DFT results

With r2SCAN with HSE06 band edges, we obtain for an iron-for-bismuth substitution in BiPO₄ [No. 11] a transition level above valence band (0/-1) of 2.73 eV, a transition level below conduction band (0/-1) of 2.56 eV, a transition level above valence band (-1/-2) of 4.86 eV and a transition level below conduction band (-1/-2) of 0.42 eV.
With r2SCAN+rVV10, we obtain for a random alloy of PtTe₁.₄₈S₀.₅₂ [No. 164] a mean nearest neighbour distances (Pt–Te) of 2.68 Å and a mean nearest neighbour distances (Pt–S) of 2.47 Å.
With r2SCAN, we obtain for a phosphorus-for-carbon substitution paired with interstitial nitrogen in 4H-SiC (remark: N_i can rearrange into a lower defect) a binding energy (positive if they attract) (P_C(+1) + N_i(+1) → P_C–N_i(+2)) of -0.76 eV and a binding energy (positive if they attract) (P_C(+1) + N_i(-1) → P_C–N_i(0)) of 0.56 eV.
Calculations on the (001) surface of α-AgF2 [Pbca] (ending in F over Ag) with r2SCAN yield an outer atoms move out from slab middle (F) of -0.05 Å.
With r2SCAN, we obtain for the (100) surface of Ni3Sn4 [C2/m] (ending in half a plane of Sn over Ni) a work function of 4.4 eV.
Calculations on CaTaO₂N(1 0 0) [No. 26] (N termination above Ta, from the bulk band edges) with HSE06 yield an electron affinity of 3.4 eV.
With r2SCAN, we obtain for Fe and Te on each other's sites in FeTe₂ [No. 205] (charge: 0) (remark: ends as another defect, in which an exchanged atom lies far from the site that it was given) an energy to exchange two nearby atoms of 3.32 eV.
Calculations on ZrCuSiAs-type LaZnAsO(1 0 1) (As termination above ZnO) with r2SCAN yield an outer atoms move out from slab middle (As) of 0.00 Å.